DFT results

## interstitial O in amorphous In-Zn-O with an In/Zn atomic ratio of 5/1, charge -1, with O bonded to In at 2.18 Å, In at 2.19 Å, Zn at 2.40 Å, In at 2.43 Å, In at 2.56 Å
DFT-r2SCAN results
remark: a learned potential made the glass
Bader charge of that O: -1.04 e

## the gas-phase ion-pair formation e⁻ + SO2Cl → SOCl⁺ + O⁻ + e⁻
ωB97M-V//ωB97X-D3(BJ) results
remark: not checked against measurements
thermochemical threshold energy at 0 K: 11.59 eV